Crystal & Symmetry & Functional & Remark & Mixing energy relative to BaMgPH and CaMgPH in the P4/nmm structure [meV per atom] \\
\hline
BaCa3Mg4P4H4 & I4mm & AM05 & doubtful: it includes the strain energy of another functional's geometry & 12.77 \\